{"compound": "cristobalite-like germanium(IV) selenide", "space_group": "#122", "system": "P in an interstitial position", "method": "r2SCAN+rVV10", "nearest-neighbour distance dNN of P (neighbour: Se), charge +3 [Å]": 2.47}